Calculated properties

BaFeCO2 (P4/mmm)
functional: vdW-DF-C09
net magnetic moment μ: 0.33 μB/atom

KCoGe2O6 (C2/c)
functional: r²SCAN
net magnetic moment μ: 0.00 μB/atom

CrTiSiN (#160), +2% equibiaxial strain in (0001)
functional: GGA-PBEsol
net magnetic moment μ: 0.22 μB/atom

Sr₃Ru₂SnO₉ (#123)
functional: DFT-LDA
net magnetic moment μ: 0.00 μB/atom

L10 NiFe, at a pressure of 1.5 GPa
functional: GGA-PBEsol
net magnetic moment μ: 1.56 μB/atom
expt.: Fe0.5Ni0.5 (alloy, Fm-3m) at ambient pressure: saturation moment per atom 1.56 μB (single crystal, 300 K, disordered, volume magnetization)

VHfS₄ (#12)
functional: rVV10
net magnetic moment μ: 0.17 μB/atom

Fe (#229), -1.6% equibiaxial strain in (001)
functional: WC
net magnetic moment μ: 2.00 μB/atom
expt.: unstrained Fe (Im-3m): saturation moment per atom 2.22 μB (bulk)

L11 NiCu (#166), uniaxial strain ε = +3% along [0001]
functional: GGA-PBEsol
net magnetic moment μ: 0.07 μB/atom

RbCa₂V₃O₁₀ (#123)
functional: r²SCAN
net magnetic moment μ: 0.00 μB/atom

Sr4CrMo2O12 (P1)
functional: PBE+U
net magnetic moment μ: 0.10 μB/atom

MnFe₂Pd₄Ni₅ (#25)
functional: r²SCAN
net magnetic moment μ: 1.26 μB/atom

MgMn₂S₄ (#227)
functional: GGA-PBE
net magnetic moment μ: 0.58 μB/atom